## intermetallic RhNi$_3$(100) slab [I4/mmm], 5.3 Å thick
vdW-DF2 results
remark: doubtful: it includes the strain energy of another functional's geometry
surface energy: 1.59 J/m2

## yttrium palladium germanide (Y$_2$PdGe$_2$) [P4/mbm], (100) face, 13.5 Å thick
PBEsol results
surface energy: 1.38 J/m2

## ordered In$_{0.75}$Ga$_{0.25}$P$_{0.25}$As$_{0.75}$(010) slab [Cm], 8.4 Å thick
r²SCAN results
surface energy: 0.59 J/m2

## FeB [Pnma], (001) surface, 5.9 Å film
PBEsol results
surface energy: 3.28 J/m2

## calcium palladium silicide (Ca$_2$Pd$_6$Si) [R$\bar{3}$m], (0001) face, 15.1 Å thick
PBEsol results
surface energy: 1.39 J/m2

## artroeite (H$_2$PbAlO$_2$F$_3$), (010) face, 11.6 Å thick
HSE12+SOC results
remark: doubtful: it includes the strain energy of another functional's geometry
surface energy: 0.46 J/m2

## SrIrBN(100) slab [P4/nmm], 16.9 Å thick
optB88-vdW results
remark: doubtful: it includes the strain energy of another functional's geometry
surface energy: 1.83 J/m2

## intermetallic AgCu$_4$(110) slab [I4/mmm], 3.8 Å thick
HSE06 results
remark: doubtful: it includes the strain energy of another functional's geometry
surface energy: 1.21 J/m2

## scandium chromium fluoride (Sc$_2$CrF$_8$) [C2/m], (110) face, 5.1 Å thick
PBEsol+U results
remark: doubtful: it includes the strain energy of another functional's geometry
surface energy: 0.52 J/m2

## Pd5Zn4Al [P4/mmm], (101) surface, 9.0 Å film
PBEsol results
surface energy: 1.82 J/m2

## lead tin selenide (PbSnSe$_2$) [Cmmm], (001) face, 15.1 Å thick
PBEsol results
surface energy: 0.25 J/m2

## zirconium nickel phosphide (Zr$_2$NiP$_2$) [P6$_3$/mmc], (10$\bar{1}$0) face, 6.5 Å thick
LDA results
remark: doubtful: it includes the strain energy of another functional's geometry
surface energy: 2.52 J/m2